Crystal, Space group, Theory, Remark, Result
Ce₂(CN₂)NBr, Cmmm, r2SCAN, -, hole mass (along b) 7.7 m_e; hole mass (along c) 17 m_e; hole mass (along a) 23 m_e
Ba3TeSe2, Immm, r2SCAN+rVV10, -, mean Bader basin volume (Ba) 29.0 Å³; mean Bader basin volume (Te) 53.3 Å³; mean Bader basin volume (Se) 45.1 Å³
EuGe₃, P6₃/mmc, r2SCAN+U, -, mean spins with what they induce (Eu) 7.02 μB
Fe₂NiB, Pnma, r2SCAN, -, mean Bader charge (Fe) 0.39 e; mean Bader charge (Ni) -0.11 e; mean Bader charge (B) -0.68 e
BaLaPtTe₃, Cmcm, r2SCAN+rVV10, -, width of hyperbolic range 0.00 eV; mean interband ε2 from 800 to 2500 nm 6.5
LaZrSbO6, P-31c, r2SCAN, -, mean Bader charge (La) 2.30 e; mean Bader charge (Zr) 2.67 e; mean Bader charge (Sb) 3.06 e; mean Bader charge (O) -1.34 e
YNbPd₂Sn₂, Pmn2₁, r2SCAN, -, "electrons per atom (filled shells, Y 4d) 2.1; band centre from the valence band top (filled shells, Y 4d) -2.13 eV; electrons per atom (filled shells, Nb 4d) 4.1; band centre from the valence band top (filled shells, Nb 4d) -2.12 eV; electrons per atom (filled shells, Pd 4d) 9.2; band centre from the valence band top (filled shells, Pd 4d) -3.84 eV"
K2HoScS4, P2/m, HSE06, 4f levels left out, calculated band gap 3.0 eV
TiNb₆Au, Amm2, r2SCAN, -, mean Bader basin volume (Ti) 11.7 Å³; mean Bader basin volume (Nb) 17.7 Å³; mean Bader basin volume (Au) 23.5 Å³
C₂₄H₂₄MnN₆O₁₀, P1̄, r2SCAN+rVV10, -, mean Bader basin volume (N) 11.3 Å³; mean Bader basin volume (H) 5.0 Å³; mean Bader basin volume (Mn) 10.5 Å³; mean Bader basin volume (C) 10.3 Å³; mean Bader basin volume (O) 15.3 Å³
YZr3, Pmmn, r2SCAN, -, permittivity at 633 nm (ε1) -2.2; permittivity at 633 nm (ε2) 28
Ba2CuIn4Ga3, P-4m2, r2SCAN, -, "electrons per atom (filled shells, In 5p) 2.3; band centre from the Fermi level (filled shells, In 5p) -2.90 eV; electrons per atom (filled shells, Ga 4s) 1.2; band centre from the Fermi level (filled shells, Ga 4s) -6.33 eV; electrons per atom (filled shells, Ga 4p) 2.4; band centre from the Fermi level (filled shells, Ga 4p) -2.80 eV"